PET-OMat-S (machine-learned potential) run on TiFe2Al intermetallic (P4/mmm), -2.25% biaxial strain parallel to (100) finished: energy relative to the unstrained cell = 12.67 meV/atom, mean in-plane stress, positive in tension = -7.512 GPa
optB88-vdW run on niobium telluride Nb5Te4 (I4/m), +3% uniaxial strain parallel to [001] finished: density of states within about 0.2 eV of the Fermi level = 0.673 states/eV per atom
DFT (LDA) run on m-zirconium oxide, +1.5% [010]/[100] shear strain finished: electron effective mass = 1.60 electron masses
SevenNet-0 (machine-learned potential) run on Ti6MoCo5 intermetallic (Immm) (remark: without LO-TO splitting) finished: highest zone-center phonon = 253 cm⁻¹
DFT-r2SCAN run on Mn3CoFe6Ni6 (I4mm), +1.5% uniaxial strain along [001] finished: volume = 11.8 Å³ per atom
HSE12s run on CdHg2S2Se (R3m), -2.25% biaxial strain in the (0001) plane, other dimensions held finished: computed smallest direct gap = 0.789 eV
DFT-PBEsol run on Mn4Ni5 intermetallic (I4/mmm) (remark: not the ground state) finished: elastic constant C13 = 156.9 GPa, elastic constant C33 = 263.2 GPa, elastic constant C44 = 138.9 GPa, largest spin moment on one atom = 2.834 μB, Poisson's ratio (Hill average) = 0.291, longitudinal speed of sound in a polycrystal = 6.168 km/s
vdW-DF-C09 run on magnesium cadmium zinc oxide MgCdZn4O6 (P3), +3% biaxial strain parallel to (0001) finished: computed band gap = 1.00 eV
PET-OMAD-S+D3(BJ) (machine-learned potential) run on PdN2F14 (I4/m), +3% biaxial strain in the (001) plane finished: volume = 13.5 Å³ per atom
DFT (LDA) run on TaSi2 (C2/m), -3% uniaxial strain along [001], other dimensions held finished: density of states within about 0.2 eV of the Fermi level = 0.570 states/eV per atom
DFT-r2SCAN run on nickel monoxide (NiO) (I4/m) finished: density of states within about 0.2 eV of the Fermi level = 0.502 states/eV per atom
DFT-HSE06 run on cesium iridium sulfide CsIrS2 (P6_3/mmc) finished: elastic constant C13 = 38.77 GPa, elastic constant C33 = 100.0 GPa, elastic constant C44 = 34.12 GPa, Poisson's ratio (Hill average) = 0.256, longitudinal speed of sound in a polycrystal = 4.301 km/s, transverse speed of sound in a polycrystal = 2.463 km/s